compound  system  method  remark  result
zinc-blende GeSi  Ce atom occupying a Si lattice site  DD-RSH-CAM  not checked against measurements  maximum stable charge state, q$_{max}$ 1 e; lowest stable charge state -1 e
rutile (titania)  H atom occupying an O lattice site  r²SCAN with HSE06 band edges  a further charge may be stable; this method missed its lab check  maximum stable charge state, q$_{max}$ 1 e; lowest stable charge state 0.00 e
beta-trisilicon tetranitride  Se atom occupying a N lattice site, 2c Wyckoff site, 3 Si neighbors, mean distance 1.73 Å  DFT-HSE06  this method missed its lab check  maximum stable charge state, q$_{max}$ 2 e; lowest stable charge state -1 e
3C-carborundum  Li atom occupying a Si lattice site  DFT-HSE06  -  maximum stable charge state, q$_{max}$ 1 e